compound  symmetry  case  theory  remark  result
wurtzite beryllia  -  point defect Re_{Be}  DD-RSH-CAM  spin-orbit coupling matters here, and is left out; less sure for a partly filled d or f shell; the host's gap may be too wide  transition level above valence band (+3/+2) 3.39 eV; transition level below conduction band (+3/+2) 8.27 eV; transition level above valence band (+2/+1) 4.69 eV; transition level below conduction band (+2/+1) 6.98 eV; transition level above valence band (+1/0) 6.71 eV; transition level below conduction band (+1/0) 4.95 eV
diffusion of the pair of substitutional As and a vacancy on Si sites along the Σ19 (331)[1-10] symmetric tilt grain boundary in diamond-cubic Si  -  charge 0  DD-PBE0  not checked against measurements; its electronic state is unsure  segregation energy from the same defect in bulk Si (negative if bound) -0.98 eV
tetragonal germanium oxide  -  (Al_{Ge} + Al_{Ge}) complex, charge 0, spin 1, about Cs symmetry, nucleus: O with 1 Ge at 1.97 Å and 2 Al at 1.98 to 2.02 Å, with the most spin  DD-PBE0 on HSE06 geometries  -  isotropic ¹⁷O hyperfine coupling a -27.0 MHz; axial ¹⁷O hyperfine coupling b (A∥ = a + 2b) -64.1 MHz; quadrupole coupling eQVzz/h of ¹⁷O -12.7 MHz; net spin on the atom (in its Voronoi cell) 0.843 electrons
Al2O3 on GaN(0001)  -  Ga atom (bonded to 3 N at 1.85 to 1.87 Å; 2.4 Å from the defect's centre; 1.8 Å into the GaN from the interface at the N face (000-1) of GaN) at an N vacancy (charge +3; 0.9 Å into the GaN from the interface at the N face (000-1) of GaN) in a stack  PBEsol ΔSCF on HSE06 geometries  atoms' shifts narrowly missed their lab check; one small model of the interface; the glass has partly ordered; a final state kept from drawing electrons into an empty level  core-level Ga 2p binding-energy shift (relative to the mean line inside the GaN without the defect) 1.88 eV; initial-state part of the Ga 2p shift (relative to the mean line inside the GaN without the defect) 2.03 eV; final-state (screening) part of the Ga 2p shift (relative to the mean line inside the GaN without the defect) -0.15 eV
a-In-Ga-O (cation ratio In:Ga = 1:1)  -  In atom (bonded to 5 O; 3.34 Å from the defect) at an O vacancy holding one H (charge +1; as H on metal; the missing O was bonded to 3 In and 1 Ga; nearest metals In at 2.5 Å, In at 2.5 Å, In at 2.7 Å, Ga at 2.7 Å and In at 3.0 Å)  r²SCAN  not checked against measurements; a learned potential made the glass; includes a lasting rearrangement of the glass; without the cell's charged background, about 0.2 eV higher per unit of positive charge; with the core hole its sign may differ  initial-state In 1s binding-energy shift (relative to its element's mean in the defect-free film) 0.27 eV; initial-state In 1s binding-energy shift (relative to the same atom without the defect) 0.56 eV
α-cristobalite SiO2(101) with 4.9 single silanols per nm²  -  reaction O-AlMeCl* + N2H4 → O-AlCl(NHNH2)* + CH4 (co-reactant's ligand exchange; following O-H* + AlMe2Cl → O-AlMeCl* + CH4; the grafted Al is bonded to one O and one OH of the surface), 1.63 nm² cell  r2SCAN+rVV10  -  Al-N distance at the transition state (a bond that the reaction forms) 1.92 Å; H-O distance at the transition state (a bond that the reaction forms) 1.71 Å; H-C distance at the transition state (a bond that the reaction forms) 1.26 Å; N-H distance at the transition state (a bond that the reaction breaks) 1.05 Å; O-H distance at the transition state (a bond that the reaction breaks) 1.42 Å; Al-C distance at the transition state (a bond that the reaction breaks) 2.06 Å
tungsten semicarbide (W2C)  P-31m  bismuth diffusing by the vacancy mechanism, on W's site, paired with a vacancy of W  RPBE on r2SCAN geometries  not checked against measurements; the host rearranges differently round the pair and the lone vacancy  solute-vacancy binding energy (positive if they attract) 2.16 eV
Ga2O3 in the amorphous state  -  O atom (bonded to 3 Ga; 3.21 Å from the defect) at an O vacancy (charge +2; the missing O was bonded to 4 Ga; nearest metals Ga at 2.1 Å, Ga at 2.1 Å, Ga at 2.3 Å, Ga at 2.4 Å and Ga at 3.1 Å)  HSE06 on r2SCAN geometries  such values missed their lab check; a learned potential made the glass  quadrupole coupling C_Q of ¹⁷O 6.89 MHz
Ru interstitial in a-SrTiO3  -  Fermi level at mid-gap  r2SCAN+rVV10 on r2SCAN geometries  not checked against measurements; a learned potential made the glass  most stable charge state 2 e
2H-molybdenum(IV) sulfide  P63/mmc  (Cl_{S} + Se_{S}) complex, 2H polytype, at the measured lattice, charge +1  r²SCAN  such values missed their lab check, which had only other elements  initial-state Mo 3d binding-energy shift from the perfect crystal (mean over 3 atoms 1.9 Å from the defect's centre) 0.58 eV; initial-state S 2p binding-energy shift from the perfect crystal (mean over 6 atoms 3.5 Å from the defect's centre) 0.46 eV; initial-state S 2p binding-energy shift from the perfect crystal (mean over 5 atoms 3.6 Å from the defect's centre) 0.42 eV
InGaZnO4 in the amorphous state  -  O atom (bonded to 1 Ga and 2 Zn; 3.11 Å from the defect) at interstitial H (charge -1; as H on metal; nearest metals Ga at 1.7 Å, Zn at 1.7 Å, Zn at 2.7 Å, Ga at 3.3 Å and Ga at 3.3 Å)  HSE06 on r2SCAN geometries  such values missed their lab check; a learned potential made the glass; usually not the lowest form at this charge; includes a lasting rearrangement of the glass  quadrupole coupling C_Q of ¹⁷O 5.43 MHz
C vacancy near the SiO2/4H-SiC interface, with SiO2 on both polar faces  -  3.1 Å into the 4H-SiC from interface 2, the C face, (000-1), of 4H-SiC against SiO2, at a site bonded to 4 Si, Fermi level at the VBM of 4H-SiC, against graphite  r²SCAN  one site in one model; involves a charge that breaks a bond of the interface's own; not checked against measurements  formation energy (charge -1) 6.35 eV; formation energy (charge -2) 8.81 eV
In-Ga-Zn oxide (amorphous, 1:2:1 metal atomic ratio)  -  O atom (bonded to 2 Ga and 1 Zn; 3.81 Å from the defect) at an O vacancy (charge +2; the missing O was bonded to 1 In, 2 Ga and 1 Zn; nearest metals In at 2.2 Å, Ga at 2.3 Å, Ga at 2.3 Å, Zn at 2.4 Å and Ga at 3.2 Å)  r²SCAN  such values missed their lab check; a learned potential made the glass; includes a lasting rearrangement of the glass  quadrupole coupling C_Q of ¹⁷O 5.66 MHz; field-gradient asymmetry η 0.34
HZO (HfZrO4)  Cmmm  point defect Sr_{Zr}  DD-RSH-CAM  -  distance from the Sr atom to its nearest neighbour, O (charge -2) 2.32 Å; displacement of the Sr atom from the lattice site (charge -2) 0.00 Å
unpassivated Ge(111)-2×2 surface with germanium adatoms  -  reaction PCl3(g) → PCl2* + Cl* (dissociative adsorption; PCl2 goes to the Ge adatom and Cl to the Ge rest atom) at an adatom and the nearest rest atom (bare Ge and bare Ge), 1.66 nm² cell  HSE06-D3(BJ)//r2SCAN+rVV10  r2SCAN+rVV10 missed its lab check on barriers; a barrierless path may exist  activation barrier (from the adsorbed state) 0.88 eV; transition-state energy (relative to the separated reactants) 0.09 eV; reverse barrier 1.95 eV; overall barrier (largest rise from any state to a later one) 0.88 eV
initially clean W(110) with 4.7 O atoms added per nm²  -  recoil ejection of W from the surface, kick along the outward normal to the W atom, which has 10 W-W and 2 W-O bonds to the surface and lies 1.15 Å below the highest atom, 0.85 nm² cell at 0 K, one trajectory after a recoil of 12.58 eV  r2SCAN molecular dynamics  -  rise of the W (at 15.43 fs) 0.54 Å; rise of the W (at 32.27 fs) 1.08 Å; rise of the W (at 47.24 fs) 1.52 Å; rise of the W (at 68.24 fs) 2.07 Å; rise of the W (at 89.24 fs) 2.54 Å; rise of the W (at 116.24 fs) 3.04 Å